Simulation summary

| Formula | Space group | Case | Theory | Remark | log10 of the helium solubility (atoms per host atom) at 100 °C | log10 of the helium solubility (atoms per host atom) at 400 °C | log10 of the helium solubility (atoms per host atom) at 800 °C |
|---|---|---|---|---|---|---|---|
| TiAl | P4/mmm, #123 | interstitial He (He_{i}), under 1 bar of He, if no compound forms | PBEsol on rescaled r2SCAN geometries | not checked against measurements; run without spin, though r2SCAN would give the crystal moments | -51.4 | -31.1 | -21.7 |
| CoSi | P2_13, #198 | interstitial He (He_{i}), under 1 bar of He, if no compound forms | RPBE on rescaled r2SCAN geometries | not checked against measurements | -85.3 | -50.0 | -33.6 |